Formula & Symmetry & Method & Cell volume per atom [A^3/atom] \\
\hline
Sr2ZnCoO4 & P3121 & r2SCAN+U & 15.2 \\